r²SCAN+rVV10 with HSE06 band edges predicts that F-43m AlAs(110) on I-42m Cu2WS4(001) has a VBM of AlAs relative to Cu₂WS₄ of 1.21 eV and a CBM of AlAs relative to Cu₂WS₄ of 0.89 eV.
r²SCAN+rVV10 gives P-4m2 InGaP2(112) [zincblende (110)] on I-42d ZnGeAs2(110), fit 2 (remark: not checked against measurements) a VBM of InGaP₂ relative to ZnGeAs₂ of -0.42 eV and a CBM of InGaP₂ relative to ZnGeAs₂ of 0.37 eV.
r²SCAN+rVV10 gives CuPd(110) on BaF2(111) (fluorite structure) an interfacial separation of 2.19 angstrom.
r²SCAN+rVV10 predicts that the ML GaS/Mo(111) interface (remark: the sheet didn't stay whole) has a work per unit area to rigidly separate the interface of 2.810 J m-2, an interfacial spacing of 1.858 angstrom, a work function Φ of the contact of 3.983 eV and a sheet-induced vacuum level shift of 0.612 eV.
r²SCAN+rVV10 predicts that Hf₃Ge₂(100) on a PrOI(001) substrate (remark: this method failed a lab check: work of separation) has an ideal work of separation of 0.46 J m-2.
r²SCAN+rVV10 with HSE06 band edges predicts that a bilayer with WSSe on top of MoSeS has a CBM of WSSe relative to MoSeS of 1.005 eV.
r²SCAN with HSE06 band edges gives Zn on 6H-SiC(000-1) (remark: this method failed its lab check) an n-type Schottky barrier of 2.52 eV and a p-type Schottky barrier of 0.39 eV.
a dielectric-dependent hybrid + spin-orbit coupling gives the AgTaO₃/K₀.₅Ag₀.₅Ta₀.₇₅Nb₀.₂₅O₃ interface, strained to SrTiO₃ (001) (remark: this method failed a lab check: barrier for electrons) a CBM of K₀.₅Ag₀.₅Ta₀.₇₅Nb₀.₂₅O₃ relative to AgTaO₃ of -0.347 eV.
r2SCAN predicts that a crystalline MoZr gate on amorphous HfO₂ (remark: a learned potential made the glass; this method failed its lab check) has an eWF of 3.568 eV.
r²SCAN+rVV10 with HSE06 band edges predicts that the Na(110)/KBr(001) interface has an n-type Schottky barrier of 0.95 eV.
r²SCAN+rVV10 predicts that rhombohedral Ga₂O₃(0001) on an Ag(111) substrate (remark: an idealized interface; this method failed its lab check) has an inverse interfacial capacitance density including ionic relaxation of -1.6 m²/F and an added EOT (electronic + ionic response) of -0.5 angstrom.
r²SCAN+rVV10 gives Ti₂AlC(0001) on a trigonal SiO₂(101̄0) substrate a d_min (film–substrate) of 1.99 angstrom.
r²SCAN+rVV10 with HSE06 band edges gives P63/mmc C(0001) on R-3m Ba3Nb2O8(0001) (remark: this method failed a lab check: a barrier's change between two metals on one substrate) an n-type Schottky barrier of 4.70 eV and a p-type Schottky barrier of 1.49 eV.
r²SCAN+rVV10 with HSE06 band edges gives CaO(100) on an Y₂MoO₆(110) substrate a VBM of CaO relative to Y₂MoO₆ of 2.01 eV and a CBM of CaO relative to Y₂MoO₆ of 3.99 eV.
r²SCAN+rVV10 gives PdSe(110) on an InPO₄(010) substrate an ideal work of separation of 0.56 J m-2, a d_min (film–substrate) of 2.23 angstrom and an interfacial dipole of -1.61 eV.
r²SCAN with hybrid band edges predicts that the amorphous Y₀.₉Zn₀.₁O₁.₄₅/GaN interface (remark: a learned potential made the glass) has a VBM of GaN relative to Y₀.₉Zn₀.₁O₁.₄₅ of 1.021 eV.